Simulation summary

[r²SCAN] amorphous In-Ga-Zn oxide (In:Ga:Zn = 4:2:3), O atom (bonded to 4 In at 2.18 to 2.21 Å), defect-free, quenched sample 4 (remark: such values missed their lab check; a learned potential made the glass): ¹⁷O quadrupolar coupling constant C_Q = 1.48 MHz, asymmetry ηQ of the quadrupole coupling tensor = 0.89
[r²SCAN] InGaZnO4 in a low-density amorphous state at 5.53 g/cm³, O atom (bonded to 1 In, 1 Ga and 2 Zn; 2.88 Å from the defect) at interstitial H (charge -1; as a hydroxyl; nearest metals Zn at 2.3 Å, In at 2.6 Å, Zn at 2.9 Å, In at 2.9 Å and Ga at 2.9 Å) (remark: such values missed their lab check; a learned potential made the glass; metals trap two of the electrons, and in HSE06 such forms are almost never as stable as charge +1; the sign means little, as η is near 1): ¹⁷O quadrupolar coupling constant C_Q = 4.06 MHz, asymmetry ηQ of the quadrupole coupling tensor = 0.96
[LAK on r2SCAN geometries] amorphous In-Zn oxide (In:Zn = 1:5), O atom (bonded to 1 In and 3 Zn at 1.97 to 2.17 Å), defect-free, quenched sample 1 (remark: such values missed their lab check; a learned potential made the glass): ¹⁷O quadrupolar coupling constant C_Q = -1.64 MHz
[r²SCAN] a-InGaZnO (In:Ga:Zn = 2:2:1), O atom (bonded to 2 In and 1 Ga; 2.53 Å from the defect) at interstitial H (charge +1; as a hydroxyl; nearest metals Ga at 2.4 Å, In at 2.5 Å, Ga at 2.5 Å, Zn at 2.6 Å and Ga at 2.9 Å) (remark: such values missed their lab check; a learned potential made the glass): ¹⁷O quadrupolar coupling constant C_Q = 5.81 MHz, asymmetry ηQ of the quadrupole coupling tensor = 0.23